DFT results

crystal	case	method	result
pair of neutral Pd and Cd atoms in vacuum	lowest electronic state found	scalar-relativistic r²SCAN	energy of the highest occupied orbital at an internuclear distance of 1.4 Å -4.14 eV; energy of the highest occupied orbital at an internuclear distance of 1.5 Å -4.15 eV; energy of the highest occupied orbital at an internuclear distance of 1.6 Å -4.33 eV; energy of the highest occupied orbital at an internuclear distance of 1.8 Å -4.65 eV; energy of the highest occupied orbital at an internuclear distance of 2 Å -4.69 eV; energy of the highest occupied orbital at an internuclear distance of 2.2 Å -4.61 eV
pair of neutral S and Ge atoms in vacuum	lowest electronic state found	scalar-relativistic r²SCAN	energy of the highest occupied orbital at an internuclear distance of 0.5 Å -2.70 eV; energy of the highest occupied orbital at an internuclear distance of 0.6 Å -2.56 eV; energy of the highest occupied orbital at an internuclear distance of 0.7 Å -3.00 eV; energy of the highest occupied orbital at an internuclear distance of 0.8 Å -3.51 eV; energy of the highest occupied orbital at an internuclear distance of 0.9 Å -3.88 eV; energy of the highest occupied orbital at an internuclear distance of 1 Å -4.23 eV
pair of neutral C and Ar atoms in vacuum	lowest electronic state found	scalar-relativistic r²SCAN	energy of the highest occupied orbital at an internuclear distance of 0.8 Å -4.67 eV; energy of the highest occupied orbital at an internuclear distance of 0.9 Å -4.53 eV; energy of the highest occupied orbital at an internuclear distance of 1 Å -4.56 eV; energy of the highest occupied orbital at an internuclear distance of 1.1 Å -4.65 eV; energy of the highest occupied orbital at an internuclear distance of 1.2 Å -4.74 eV; energy of the highest occupied orbital at an internuclear distance of 1.3 Å -4.83 eV
pair of neutral C and Te atoms in vacuum	lowest electronic state found	scalar-relativistic r²SCAN	energy of the highest occupied orbital at an internuclear distance of 0.45 Å -3.10 eV; energy of the highest occupied orbital at an internuclear distance of 0.5 Å -2.50 eV; energy of the highest occupied orbital at an internuclear distance of 0.6 Å -2.59 eV; energy of the highest occupied orbital at an internuclear distance of 0.7 Å -2.18 eV; energy of the highest occupied orbital at an internuclear distance of 0.8 Å -2.61 eV; energy of the highest occupied orbital at an internuclear distance of 0.9 Å -2.91 eV
pair of neutral Br and Pb atoms in vacuum	lowest electronic state found	scalar-relativistic r²SCAN	energy of the highest occupied orbital at an internuclear distance of 1.4 Å -2.82 eV; energy of the highest occupied orbital at an internuclear distance of 1.5 Å -2.89 eV; energy of the highest occupied orbital at an internuclear distance of 1.6 Å -2.97 eV; energy of the highest occupied orbital at an internuclear distance of 1.8 Å -3.15 eV; energy of the highest occupied orbital at an internuclear distance of 2 Å -3.38 eV; energy of the highest occupied orbital at an internuclear distance of 2.2 Å -3.66 eV
an isolated pair of neutral Cl and Sb atoms	lowest electronic state found	scalar-relativistic r²SCAN	energy of the highest occupied orbital at an internuclear distance of 0.25 Å -3.18 eV; energy of the highest occupied orbital at an internuclear distance of 0.3 Å -2.98 eV; energy of the highest occupied orbital at an internuclear distance of 0.35 Å -2.28 eV; energy of the highest occupied orbital at an internuclear distance of 0.4 Å -1.02 eV; energy of the highest occupied orbital at an internuclear distance of 0.45 Å -2.10 eV; energy of the highest occupied orbital at an internuclear distance of 0.5 Å -3.16 eV
pair of neutral Ca and Sc atoms in vacuum	lowest electronic state found	scalar-relativistic r²SCAN	energy of the highest occupied orbital at an internuclear distance of 0.5 Å -5.88 eV; energy of the highest occupied orbital at an internuclear distance of 0.6 Å -6.70 eV; energy of the highest occupied orbital at an internuclear distance of 0.7 Å -5.47 eV; energy of the highest occupied orbital at an internuclear distance of 0.8 Å -4.81 eV; energy of the highest occupied orbital at an internuclear distance of 0.9 Å -3.45 eV; energy of the highest occupied orbital at an internuclear distance of 1 Å -4.30 eV
an isolated pair of neutral Cl and Zr atoms	lowest electronic state found	scalar-relativistic r²SCAN	energy of the highest occupied orbital at an internuclear distance of 0.6 Å -3.05 eV; energy of the highest occupied orbital at an internuclear distance of 0.7 Å -2.60 eV; energy of the highest occupied orbital at an internuclear distance of 0.8 Å -2.86 eV; energy of the highest occupied orbital at an internuclear distance of 0.9 Å -3.22 eV; energy of the highest occupied orbital at an internuclear distance of 1 Å -3.39 eV; energy of the highest occupied orbital at an internuclear distance of 1.1 Å -2.68 eV